| compound | case | method | remark | energy change from the stoichiometric interface (relative to O2 and H2 at 0 K, uncorrected) [eV per OH added] |
|---|---|---|---|---|
| short-circuited W(110)/Hf0.5Zr0.5O2(001)/W(110) capacitor with a polar Pca2_1 film | 8 cation planes thick, ordered alloy, bcc W strained to fit the film, abrupt single-domain model, polarization counted from cubic fluorite, with 1/2 O added and 1/2 H added for each outermost cation at its top interface, polarized away from the top interface | r2SCAN+rVV10 | not checked against measurements; includes any change in the interface's reconstruction | -4.65 |